Simulation summary

formula & symmetry & system & theory & result \\
\hline
tetragonal Sr$_2$Ca$_2$Sb$_2$O & #139 & - & r2SCAN & magnetic moment 0.00 μB per atom \\
orthorhombic Sr(VO)$_2$(PO$_4$)$_2$ & #43 & - & r2SCAN+U & bulk modulus 117 GPa \\
hexagonal Mn$_2$AlC & #194 & - & r2SCAN & volume 11.3 Å³ per atom \\
rhombohedral CrMoF$_6$ & #148 & - & r2SCAN+U & calculated band gap 3.07 eV \\
zincblende AlP & #216 & - & r2SCAN+rVV10 & magnetic moment 0.00 μB per atom \\
layered hexagonal MgMoN$_2$ & - & - & HSE06 & calculated least direct gap 2.38 eV; calculated band gap with spin-orbit coupling 1.24 eV \\
Be2SeS & P-4m2 & (112) surface & r2SCAN & ionization energy 6.44 eV \\
cubic Ta$_6$Cu$_8$Be$_{15}$ & #225 & - & r2SCAN & magnetic moment 0.00 μB per atom \\
rhombohedral NaSr$_3$SbO$_6$ & #167 & - & r2SCAN & formation energy -2.59 eV per atom \\
trigonal VCrGeC & #164 & - & r2SCAN & magnetic moment 0.00 μB per atom \\
monoclinic FeCoAs$_4$ & #10 & - & r2SCAN & density 7.49 g/cm³; energy above competing phases 18 meV/atom; cohesive energy 3.69 eV/atom; states at Fermi level 0.12 per eV per atom \\
orthorhombic Ba$_4$Fe$_4$O$_{11}$ & #38 & - & r2SCAN & largest atomic moment 3.76 μB; magnetisation 0.00 T; lead of parallel spins over the best other order -161 meV per magnetic atom \\
monoclinic Ag$_2$Au$_2$In & #12 & (21$\bar{1}$) slab & r2SCAN & surface energy 0.79 J/m² \\
rhombohedral TmAu$_3$Al$_7$ & #167 & - & r2SCAN & density 8.10 g/cm³; energy above competing phases -6 meV/atom; states at Fermi level 0.18 per eV per atom \\
monoclinic H$_5$IO$_6$ & #14 & - & CCSD(T) on pairs of molecules (with Hartree-Fock, MP2 and D4 for the rest) & lattice energy by CCSD(T) 176 kJ/mol \\
monoclinic Cu$_2$Al$_2$Te$_3$S & #5 & - & HSE06 & calculated least direct gap 2.05 eV \\